(100) PrSF surface in P4/nmm, 3.9 Å film | r²SCAN | ionization energy: 5.52 eV